Simulation summary

With PBEsol, we obtain for Cd3HgSe4 [Pm, No. 6] a cell volume per atom of 28 Å^3/atom. With PET-OMat-S (machine-learned potential), we obtain for Co5Pt3Ni2 [P4/mmm, No. 123] a lowest zone-center optical phonon frequency (negative if imaginary) of 52.37 cm⁻¹.